DFT results

Task: estimate the DFT (r2SCAN) result for Be2SiO4 [I-42d] (temperature: 300).
Answer: max. principal κL (300 K, BTE, r2SCAN) 85.64 W/m-K, average lattice thermal conductivity κL at 300 K without isotope scattering (Boltzmann transport equation, r2SCAN) 86.28 W/m-K, four-phonon contribution to the total scattering rate of heat-carrying phonons at 300 K (BTE, r2SCAN) 1.9 %, phonon mean free path at which the normalized cumulative κL reaches 0.5 (BTE with r2SCAN, T = 300 K) 124.9 nm, κph,a (300 K, r2SCAN BTE) 85.64 W/m-K and b-axis lattice thermal conductivity at 300 K from the Boltzmann transport equation with r2SCAN 85.64 W/m-K

Q: What does r2SCAN+rVV10 give for RbTlMn3Te4 [Pbam] (temperature: 300) (remark: without scattering by spins)?
A: The max. principal κL (300 K, BTE, r2SCAN) is 0.38 W/m-K, the average lattice thermal conductivity κL at 300 K without isotope scattering (Boltzmann transport equation, r2SCAN) is 0.33 W/m-K, the κph,a (300 K, r2SCAN BTE) is 0.38 W/m-K, the b-axis lattice thermal conductivity at 300 K from the Boltzmann transport equation with r2SCAN is 0.38 W/m-K and the c-axis phonon thermal conductivity κph at T = 300 K (Boltzmann transport equation, r²SCAN meta-GGA) is 0.21 W/m-K.